[PBEsol+U] quadruple perovskite CaCu3Mn4O12 in #204: maximum spin magnetic moment on a single atom = 3.152 μB
[r²SCAN+D3(BJ)] TiSn2TaS8 in P2/m, sheet, 3 layers: near-Fermi-level density of states (DOS, window half-width ≈ 0.2 eV) = 0.170 states/eV per atom
[r²SCAN+rVV10] rhombohedral CdAt2 in #166, free-standing 2D crystal, 1 layer: IP = 6.04 eV
[BEEF-vdW] tetragonal CsCaHF2 in #123, Bi atom occupying a Ca lattice site, 1 in 6: cell spin magnetic moment = 0.999 μB, maximum spin magnetic moment on a single atom = 0.440 μB
[DFT-PBEsol] tetragonal Ca4FeO5 in #87, (100) surface, 11.0 Å film: near-Fermi-level density of states (DOS, window half-width ≈ 0.2 eV) = 0.380 states/eV per atom, spin polarization near the Fermi level = -99.99 %, maximum spin magnetic moment on a single atom = 3.467 μB
[AM05] rhombohedral Bi in R-3m, Sb substituting for Bi, 1 in 32 (remark: doubtful: it includes the strain energy of another functional's geometry): substitution energy E_sub = 0.04 eV
[DFT (r2SCAN)] Sr2OsH6 in Fm-3m, (110) surface, 5.3 Å film: IP = 3.70 eV
[SevenNet-0 (machine-learned potential)] trigonal MnTa2S4Se2 in #156, vanadium atom occupying a Ta lattice site (site 1 of 2), 1 in 8 (remark: not the ground state; doubtful: it includes the strain energy of another functional's geometry): substitution energy E_sub = 0.73 eV
[DFT-PBEsol] BaMg2AuSi in I4mm, (100) surface, 4.5 Å film: surface formation energy = 0.88 J/m2
[DFT-PBEsol] orthorhombic RuFeIr4 in #47, (110) surface, 8.7 Å film: average nearest-neighbour interatomic distance = 2.609 Å, film thickness measured between the outermost atomic centers = 6.462 Å, shortest nearest-neighbor distance = 2.581 Å
[r²SCAN+rVV10] trigonal TlCdSbBr6 in #149, (11-20) surface, 7.1 Å film: theoretical band gap = 3.23 eV
[DFT-PBEsol] Heusler Co2MnGa in #225, Sb atom occupying a Mn lattice site, 1 in 8: substitution energy E_sub = 0.94 eV
[HSE06+D3] monoclinic Zr3TiSe12 in #8: mean bond length at the Zr site for 8-fold coordination = 2.760 Å, mean bond length at the Ti site for 8-fold coordination = 2.674 Å
[DFT (LDA)] orthorhombic VCoAs in #62, (001) surface, 3.4 Å film: vacuum work function = 4.27 eV
[r²SCAN+D3(BJ)] K2NaInBr4 in P2/m, neutral O interstitial, 32-atom cell, from the pure elements: formation energy = -0.59 eV
[DFT-PBEsol] NpAsSe in P4/nmm: unit-cell edge length a = 3.914 Å, cell parameter along the c axis = 8.174 Å; vs observed: a = 3.972, c = 8.584 Å (ZrSiS type)
[hybrid DFT (HSE06)] monoclinic Fe5Sn in #12, (100) surface, 14.3 Å film: near-Fermi-level density of states (DOS, window half-width ≈ 0.2 eV) = 0.300 states/eV per atom, spin polarization near the Fermi level = -33.05 %, maximum spin magnetic moment on a single atom = 3.117 μB
[AM05] rhombohedral CaPd4Ga2Al in #166, (10-10) surface, 3.7 Å film (remark: doubtful): near-Fermi-level density of states (DOS, window half-width ≈ 0.2 eV) = 0.375 states/eV per atom
[vdW-DF2] SrMgLaIn, slab model of the (110) surface, about 14 Å thick, with Pb for the outermost In: vacuum work function = 3.57 eV
[DFT (r2SCAN)] hexagonal CsMgI3 in #194, (10-10) surface, 7.0 Å film: IP = 5.55 eV
[SevenNet-0+D3(BJ) (machine-learned potential)] K5H3F2 in C2/m: atomic volume = 20.5 Å³ per atom
[hybrid DFT (HSE06)] tetragonal CaAg4P2 in #136, (001) surface, 8.2 Å film: near-Fermi-level density of states (DOS, window half-width ≈ 0.2 eV) = 0.247 states/eV per atom
[hybrid DFT (HSE06)] hexagonal Ta3Nb2N5 in #187, neutral native N interstitial, 40-atom cell: near-Fermi-level density of states (DOS, window half-width ≈ 0.4 eV) = 0.080 states/eV per atom
[DFT-PBEsol] tetragonal GdZnAsO in #129, neutral Zn monovacancy, 32-atom cell, from the pure elements (remark: doubtful): formation energy = 1.06 eV